## orthorhombic SrBa2O3 in Immm, +3% uniaxial strain along [010]
DFT (PBEsol) results
remark: without LO-TO splitting
highest Γ-point phonon frequency: 334 1/cm